formula  space group  system  method  average volume per atom [Å^3/atom]
BaCaTi$_{2}$O$_{6}$  Pm  under 12 GPa  PET-OMat-S (machine-learned potential)  11.7